Simulation summary

ωB97M-V//r²SCAN+rVV10 gives the reaction BH3(g) + H* → BH2* + H2(g) (exchange with a surface group; the two bonds swap partners) at a surface Si atom at a step's edge on hydrogen-passivated silicon (001) 2×1 surface having SB steps without rebonded edge atoms (A = 4.73 nm² per surface cell) (remark: not checked against measurements; a higher saddle may lie on the way; the saddle covers only a later part of the step) an energy barrier measured from the adsorbed state of 0.86 eV, an E_TS relative to separated reactants of 0.17 eV and a reverse barrier from the adsorbed products of 0.12 eV.

rev-vdW-DF2//r²SCAN+rVV10 gives the reaction butanal → C4H8O* (in which the surface's O-Si bond parts) on amorphous SiO2 with 4.1 OH per nm² (1.45 nm² cell) (remark: r2SCAN+rVV10 missed its lab check on barriers; one patch of a glass that a learned potential made; the slab has a lower form) a reaction barrier from the adsorbed state of 1.86 eV and an E_TS relative to the separated reactants of 0.72 eV.

RPBE//r²SCAN+rVV10 predicts that the reaction H* + H* → H2(g) (recombinative desorption) at neighbouring atoms of two dimers in one row (Si-H and Si-H) on H-terminated Si0.75Ge0.25(001)-(2×1) (A = 2.41 nm² per surface cell) (remark: r2SCAN+rVV10 missed its lab check on barriers; one random arrangement of the alloy) has an activation energy barrier (E_a) of 2.13 eV, a reverse barrier from the adsorbed products of 0.00 eV and an energetic span δE, max(E_j − E_i) with state j after state i, desorption included of 2.14 eV.

r²SCAN+rVV10 predicts that the reaction Ge (adatom) + Si (top layer) → Ge (top layer) + Si (adatom) (an adatom's exchange into the top layer) on clean Si(001)-(2×1) surface, ε_xx = ε_yy = −1.5% (A = 2.29 nm² per surface cell) (remark: not checked against measurements; a bare dimer is flat rather than buckled in some state; a spin crossing wasn't calculated; its electronic state is in doubt) has an activation energy barrier (E_a) of 1.30 eV and a barrier for the reverse reaction of 1.00 eV.

HSE06-D3(BJ)//r²SCAN+rVV10 predicts that the etch step (*N)2(*NH)SiF + HF(g) + HF(g) → (*N)2SiF2···*NH2 + HF(g) (HF adding across the Si-N back bond (to *NH), with a second HF as the proton's relay) on β-Si3N4(0001) with 6.0 F and 6.0 NH per nm² (1.50 nm² cell) (remark: r2SCAN+rVV10 missed its lab check on barriers; a lower path may exist) has an activation energy E_a with respect to the adsorbed reactant state of 1.14 eV, a TS energy relative to isolated reactants of 0.49 eV and a reverse barrier from the adsorbed products of 0.51 eV.

RPBE//r²SCAN+rVV10 gives the reaction C3H8(g) → CH(CH3)2* + H* (dissociative adsorption; CH(CH3)2 goes to the Ga rest atom and H to the Ga adatom) at an adatom and the nearest rest atom (bare Ga and bare Ga) on clean GaN(0001)-(2×2) with Ga adatoms (A = 1.05 nm² per surface cell) (remark: r2SCAN+rVV10 missed its lab check on barriers) an energy barrier measured from the adsorbed state of 1.90 eV, an E_TS relative to separated reactants of 2.22 eV, a barrier for the reverse reaction of 1.43 eV and an effective energy barrier (largest climb from any state to any later state on the path) of 2.22 eV.

rev-vdW-DF2//r²SCAN+rVV10 predicts that the reaction [C5H7O2]* + MoF6 → F* + [C5H7O2]MoF5* at a full inhibitor layer of acetylacetone (enol) (bound by Hacac → C5H7O2* + ½ H2; 3.4 per nm²) on clean TiN(100) surface (A = 1.78 nm² per cell) (remark: not checked against measurements; from a constrained structure, not a true saddle; its electronic state is in doubt; the adsorbed precursor is ionized, so this holds only at about one per cell) has a reaction barrier from the adsorbed state of 3.19 eV.

r²SCAN+rVV10 predicts that the ligand transfer F* + SiCl2(CH3)2 → Cl* + SiFCl(CH3)2, which hands Cl to a top Zn atom (originally bonded to 5 F) on (110) ZnF2 surface (surface area of 1.65 nm² per cell) (remark: this method missed its lab check on barriers) has an energy barrier from the adsorbed state of 0.89 eV, a transition state energy with respect to the separated reactants of -0.26 eV, a reverse barrier from the adsorbed products of 0.79 eV and a highest overall barrier between any state and a later state, with the desorption step counted of 0.89 eV.

rev-vdW-DF2//r²SCAN+rVV10 predicts that the etch step NF3(g) → F (on 1 W) + NF2 (on 1 W) (NF3 breaking its N-F bond) on adsorbate-free W(110) (surface area of 1.13 nm² per cell) (remark: not checked against measurements) has an energy barrier from the adsorbed state of -0.02 eV, a transition state energy with respect to the separated reactants of -0.40 eV, a reverse activation barrier, E_a,rev of 3.52 eV and an overall activation barrier (maximum energy increase from any state to a subsequent one) of 0.00 eV.

HSE06-D3(BJ)//r²SCAN+rVV10 gives the etch step *Hf + *OH + HF(g) → *Hf-F + H2O(g) (HF turning OH into H2O) on hydroxylated monoclinic HfO2(001), with 7.6 bridging OH per nm² (1.06 nm² cell) (remark: not checked against measurements; the barrier may be largely the molecule's release from another site) an energy barrier from the adsorbed state of 0.28 eV, a transition state energy with respect to the separated reactants of -0.35 eV and a reverse barrier from the adsorbed products of 0.43 eV.

RPBE//r²SCAN+rVV10 gives the reaction SiMe3(NHSiMe3) → SiMe3* + NHSiMe3* (SiMe3(NHSiMe3) = hexamethyldisilazane) on bare Mo(110) (1.12 nm² cell) (remark: r2SCAN+rVV10 missed its lab check on barriers; from a constrained structure, not a true saddle) a reaction barrier from the adsorbed state of 0.52 eV and an E_TS relative to the separated reactants of 1.45 eV.

rev-vdW-DF2//r²SCAN+rVV10 predicts that the reaction N2(g) → N2* (addition to dangling bonds; one N atom bonds to each site) at an atom of a step's edge and the lower terrace's nearest (bare Si and bare C) on 4H-polytype SiC, (000-1) surface with bilayer steps, remaining dangling bonds terminated by H (A = 2.62 nm² per surface cell) (remark: r2SCAN+rVV10 missed its lab check on barriers; a barrierless path may exist) has an energy barrier measured from the adsorbed state of 0.31 eV, an E_TS relative to separated reactants of -0.13 eV, a barrier for the reverse reaction of 0.69 eV and an effective energy barrier (largest climb from any state to any later state on the path) of 0.31 eV.

RPBE//r²SCAN+rVV10 gives the ligand transfer F* + SiHCl(CH3)2 → H* + SiFCl(CH3)2, which hands H to a top Al atom (originally bonded to 3 O and 3 F) on fluorinated α-Al2O3 (0001) surface with an F coverage of 15.3 nm⁻² (surface area of 1.37 nm² per cell) (remark: r2SCAN+rVV10 missed its lab check on barriers) an energy barrier from the adsorbed state of 3.53 eV, a transition state energy with respect to the separated reactants of 3.70 eV, a reverse barrier from the adsorbed products of 3.09 eV and a highest overall barrier between any state and a later state, with the desorption step counted of 3.70 eV.